Computed values

Q: What does r2SCAN+rVV10 give for the reaction Si-F + H2O → Si-OH + HF of one molecule with one Si-F bond in fluorosilicate glass (SiOF) with 7% F (modelled as Si36F8O68) (at one 1.58 Å bond picked as typical, with the attacked Si bonded to F at 1.58, O at 1.60, O at 1.62 and O at 1.62 Å, and the leaving F to 1 Si, at the transition state) (remark: the glass is a bond-switching model)?
A: The imaginary frequency ω_i of the unstable mode in an otherwise rigid glass is 619 cm⁻¹, the Si–F distance (attacked atom to leaving atom) is 1.98 Å, the Si···O separation of the attacked centre and the guest molecule's O is 1.74 Å, the distance between the attacking molecule's oxygen and the transferring hydrogen is 1.12 Å and the distance d(F–H) between the leaving and transferred atoms is 1.27 Å.